## Cd3SeTe2 in Imm2, (010) surface, 6.9 Å film
HSE06@PBE results
calculated energy gap: 2.16 eV

## α-MoCl3, ultrathin sheet, 2 layers thick
DFT-LDA results
magnetic moment: 0.00 μ_B/atom

## WN in No. 186, (10-10) surface plane, d_slab = 10.0 Å
DFT-LDA results
calculated energy gap: 0.00 eV

## Li4B2O5 in C2/c
DFT-LDA results
remark: doubtful
directionally averaged hole effective mass (harmonic mean): 3.123 m_0

## SnGe2N4 in No. 11
DFT (r2SCAN) results
average distance from Ge to its 4 nearest neighbors: 1.851 Å
average distance from Sn to its 4 nearest neighbors: 2.016 Å

## GeSiO4 in No. 109, (110) surface plane, d_slab = 8.6 Å
DFT (PBEsol) results
EA: 5.43 eV

## CdZnTe2 in No. 156, (11-20) surface plane, d_slab = 6.6 Å
hybrid DFT (HSE06) results
calculated lowest direct band-gap energy E_dir: 2.834 eV

## beta-GaN, As_N center, substituted fraction x = 1/27
DFT (PBEsol) results
calculated widest band gap in the vicinity of the Fermi level: 0.895 eV
calculated HOMO-LUMO energy gap ΔEHL: 0.895 eV
observed: undoped GaN (zincblende, F-43m): band gap = 3.27 eV (direct)

## TiO2 in No. 180
DFT (r2SCAN) results
formation energy per atom: -3.22 eV/atom
observed: TiO2 (phase not stated): formation enthalpy = -944.7 kJ/mol (298 K)

## ZnPb in No. 221, (110) surface plane, d_slab = 15.5 Å
DFT (PBEsol) results
DOS within ~0.2 eV of EF: 0.498 states/eV per atom

## Li3PS4 in No. 121, (100) surface plane, d_slab = 8.3 Å
PBEsol0 results
EA: 3.05 eV

## Ta2Nb3N5 in No. 5, As_N center (site 1 of 3), 10% As doping
DFT (r2SCAN) results
lattice constant a: 10.77 Å
b-axis lattice constant: 5.212 Å
c-axis length: 4.211 Å
doped-site bond distance d_avg, averaged over the 6 nearest neighbours: 2.408 Å
ΔV/V (per-atom volumes): 6.369 %

## Al4PAs3 in No. 25, Ge_As center (site 2 of 2), substituted fraction x = 1/12
PBE+D3(BJ) results
remark: doubtful: it includes the strain energy of another functional's geometry
substitution energy E_sub: 1.89 eV

## Zn2SnSiN4 in Pc
WC results
formation energy per atom: -0.56 eV/atom

## anti-CdCl2-type Cs2O in R-3m, (11-20) surface, 8.2 Å film
DFT-LDA results
ionization potential (IP): 2.42 eV

## C40 VSi2 in No. 181, (0001) surface plane, d_slab = 8.4 Å
BLYP results
magnetic moment: 0.23 μ_B/atom